First-principles data

Compound & Case & Theory & Remark & Binding energy (positive if bound) relative to interstitial H 7.2 Å into the 4H-SiC (Fermi level at the CBM of 4H-SiC) [eV] \\
\hline
normal C–C bond with one extra H close to the SiO$_2$/4H-SiC interface on the polar faces (model 4) & depth 1.1 Å in the 4H-SiC, SiO$_2$ on Si-face (0001), interface 1 & r²SCAN & one site in one model; not checked against measurements & 1.16 \\